{"formula": "the reaction cyclo[CCHCHCHCHCH]* → cyclo[CCCHCHCHCH]* + H* on Rh(211)", "xc": "harmonic transition-state theory on RPBE//rev-vdW-DF2", "lg(k_fwd/s⁻¹) at 200 °C": 6.0, "lg(k_fwd/s⁻¹) at 300 °C": 7.3, "lg(k_fwd/s⁻¹) at 400 °C": 8.1, "log10 of the reverse rate coefficient in s⁻¹ per surface site at 300 °C, for unit coverages of the reacting species": 6.4}
{"formula": "Mo(321) surface reaction CpH_ads → Cp_ads + H_ads", "xc": "harmonic transition-state theory on RPBE//rev-vdW-DF2", "lg(k_fwd/s⁻¹) at 200 °C": 10.3, "lg(k_fwd/s⁻¹) at 300 °C": 10.8, "lg(k_fwd/s⁻¹) at 400 °C": 11.2, "log10 of the reverse rate coefficient in s⁻¹ per surface site at 300 °C, for unit coverages of the reacting species": 0.0, "log10 of the reaction probability per gas-surface collision at 300 °C": 0.0}
{"formula": "Ti(NH2)Cl3* + H* → Ti(NH2)Cl2* + HCl* on TiN(100) (N/Ti termination)", "xc": "harmonic transition-state theory on rev-vdW-DF2", "remark": "this method missed its lab check on barriers; freeing the products takes more than this barrier; only an estimate, as no saddle converged; a reactant or product has no intact minimum", "lg(kf/s⁻¹) at 200 °C, site-normalised, unit coverages": -8.7, "lg(kf/s⁻¹) at 300 °C, site-normalised, unit coverages": -4.7, "lg(kf/s⁻¹) at 400 °C, site-normalised, unit coverages": -1.9}
{"formula": "loss of one F atom from adsorbed TaF4 to the surface, forming TaF3* and F*, on Al-terminated Al3Ta(110)", "xc": "harmonic transition-state theory on optB88-vdW//rev-vdW-DF2", "remark": "the same calculation in rev-vdW-DF2 missed its lab check on barriers", "lg(k_fwd/s⁻¹) at 200 °C": 7.3, "lg(k_fwd/s⁻¹) at 300 °C": 8.3, "lg(k_fwd/s⁻¹) at 400 °C": 8.9, "log10 of the reverse rate coefficient in s⁻¹ per surface site at 300 °C, for unit coverages of the reacting species": 10.3}